Computed values

| compound | functional | remark | result |
|---|---|---|---|
| gaseous Ir(EtCp) | ωB97M-V//ωB97X-D3(BJ) | strong spin-orbit coupling is left out | ΔE(triplet → singlet) 31.9 kJ mol⁻¹ |
| gaseous MoH(NMe2)3 | r²SCAN-D4//PBE0-D3(BJ) | a ground state's spin is unsure | E(S=0) − E(S=1) 13.9 kJ mol⁻¹ |
| gaseous Ir(MeCp) | ωB97M-V//ωB97X-D3(BJ) | strong spin-orbit coupling is left out | ΔE(triplet → singlet) 32.2 kJ mol⁻¹ |
| gaseous Mo(SiCl3)Cl3 | PBE0-D3(BJ)//ωB97X-D3(BJ) | the singlet is spin-contaminated, so the true gap may be twice this | ΔE(triplet → singlet) 34.7 kJ mol⁻¹ |
| gaseous MoBr3I | ωB97M-V//ωB97X-D3(BJ) | the singlet is spin-contaminated, so the true gap may be twice this | ΔE(triplet → singlet) 33.6 kJ mol⁻¹ |
| gaseous RhCl2I | ωB97M-V//ωB97X-D3(BJ) | - | ΔE(triplet → singlet) 0.0 kJ mol⁻¹ |